- gas-phase reaction SiF2(CH3)2 → SiF2CH3 + CH3: r2SCAN+rVV10//PBE0-D3(BJ) enthalpy of reaction at 298 K 381.6 kJ/mol
- anatase TiO2, rhenium atom occupying a titanium lattice site: HSE zero-phonon energy for hole capture at a centre of charge +2 2.36 eV, Franck–Condon shift for hole capture at charge +2 0.99 eV, mean phonon energy ħω for hole capture at q = +2 81 meV, HR factor S, lower limit (h⁺ capture, charge state +2) 12.1, classical activation energy for non-radiative capture of a hole by the defect with charge +2 0.48 eV, emission peak energy for radiative hole capture in charge state +2 1.38 eV